Computed values

With RPBE, we obtain for Fe3Al (Fm-3m) an average volume per atom of 12 Å^3/atom.